Benchmark for HfP2 (Pnma)

### Density
| source | value | notes |
|---|---|---|
| r²SCAN+rVV10 | 8.18 g/cm³ | calculated |
| DFT (r2SCAN) | 8.11 g/cm³ | calculated |
| experiment | 8.165 g/cm³ | X-ray |